Computed values

| Compound | Space group | Theory | Result |
|---|---|---|---|
| CuF3 | Im-3 | r²SCAN | lattice constant a 7.291 Å |
| Rh5NiS8 | I-4m2 | r²SCAN | lattice constant a 6.889 Å; c lattice constant 9.742 Å |